{"compound": "Ba2Pt6SiAs", "space_group": "R-3m", "system": "(11-20) surface, 13.4 Å film", "method": "HSE06 hybrid DFT", "WF [eV]": 4.19}